DFT results

hexagonal Al1 N1 (P6₃/mmc, hexagonal) by B3LYP -> calculated bandgap energy 3.42 eV; vs experimental value: Al1 N1 (phase not stated): band gap 6.2 eV (298 K, second group's measurement, ±0.1 eV, optical absorption)
tetragonal Ag6 Cd1 Cl8 (I4/mmm, tetragonal), on the lattice of MgAg6Cl8 by HSE06@PBE -> calculated bandgap energy 2.53 eV